First-principles data

compound; system; theory; remark; ⁶⁹Ga nuclear quadrupole coupling eQV_zz/h [MHz]; site spin magnetisation (Voronoi-cell integration) [electrons]
wurtzite GaN; (N_i–Fe_Ga) defect complex, charge +1, spin 5/2, about C1 symmetry, nucleus: Ga with 4 N at 1.90 to 2.01 Å, 3.47 Å from the atom with the most spin; DD-PBE0 on HSE06 geometries; "a state with opposed spins is lower; not HSE06's ground state"; 50.3; 0.036